DFT results

| compound | system | theory | remark | result |
|---|---|---|---|---|
| m-ZrO2 (110) slab in vacuum (P21/c, 8 cation layers) | bare surfaces | r²SCAN+rVV10 | not checked against measurements | γ_surf (mean of both faces) 1.71 J m⁻²; relative energy with the bulk monoclinic (P21/c) phase set to zero 514.6 meV per cation; absolute value of the vacuum-level discontinuity across the film 0.00 eV |
| a free-standing (111) film of 4 cation layers cut from cubic (Fm-3m) HfO2 | bare, held to its symmetry | PBEsol on r²SCAN+rVV10 geometries | not checked against measurements; keeps its phase only while its symmetry is held | γ_surf (mean of both faces) 1.04 J m⁻²; relative energy with the bulk monoclinic (P21/c) phase set to zero 561.0 meV per cation; absolute value of the vacuum-level discontinuity across the film 0.00 eV |
| freestanding Hf0.5Zr0.5O2 membrane with (001) faces and 6 cation layers, derived from the polar oIII polymorph (Pca2_1) | polar axis c, Hf and Zr in alternate planes, with 1 × (O replaced by N on the positive face and H⁺ added on the negative face) per 26 Å² cell | LDA on r²SCAN+rVV10 geometries | not checked against measurements | γ_surf (mean of both faces, relative to the crystal and free NH3 and H2O at 0 K) 2.52 J m⁻²; formation energy relative to bulk monoclinic P21/c and gas-phase NH3 and H2O at 0 K 735.9 meV per cation; parent-crystal ΔE vs. bulk monoclinic (P21/c) 43.9 meV per cation |